RPBE on r2SCAN geometries predicts that vacancy-mediated migration of Mn in MoSi2 (space group I4/mmm) (Mo-site substitutional–vacancy pair, vacancy also on the Mo site) (remark: not checked against measurements; an upper bound; a lower path may be missing; activation energies built on it missed their lab check) has an E_m in the (001) plane of 5.80 eV and a highest transition-state energy among the impurity hops, referenced to the ground-state impurity–vacancy complex of 4.29 eV.
DFT (LDA) gives the wurtzite polymorph of GaN with P substituting for 8.33 of every 100 anions (no applied stress or strain, modeled with a Ga48P4N44 cell) (remark: not checked against measurements) an a of 3.207 angstrom and a cell length c of 5.229 angstrom.
r2SCAN-D4/SMD//B3LYP-D4 gives the aqueous oxidation of the Ge-Ge bond of GeH3-GeH3 (a cluster model of germanium) by peracetic acid with HF (3 more explicit waters, c(etchant) = 1 mol/L, etchant preassembled, oxidation in one step) (remark: this method missed its lab check) a free energy of the pre-reaction complex with respect to the isolated reactants at 25 °C of 27.8 kJ mol⁻¹, a ΔG_TS relative to separated reactants, 2 Ge-O bond formations, Ge-Ge scission, O-O scission and H transfer, 25 °C of 95.7 kJ mol⁻¹ and a Gibbs energy ΔG of the post-reactive complex relative to the reactants at infinite separation (25 °C) of -332.7 kJ mol⁻¹.
DFT-HSE06 predicts that the Ti-N pair (Ti(Hf)–N(i)) in monoclinic HfO2 (μ_tot(q = +3) = 0 μB, μ_tot(q = +2) = 1 μB, q = +2 in a metastable atomic configuration) (remark: it has rearranged away from the named sites; such values missed their lab check) has an energy released on relaxing charge state +3 from the equilibrium geometry of charge state +2 to its own of 1.06 eV, a Huang–Rhys factor for lattice relaxation after the charge-state change +2 → +3, evaluated in charge state +3 of 21, a ħω_eff, charge state q = +3, along the +3/+2 configuration coordinate of 43 meV, an energy released on relaxing charge state +2 from the equilibrium geometry of charge state +3 to its own of 1.08 eV, a Huang–Rhys factor for lattice relaxation after the charge-state change +3 → +2, evaluated in charge state +2 of 23 and a ħω_eff, charge state q = +2, along the +3/+2 configuration coordinate of 41 meV.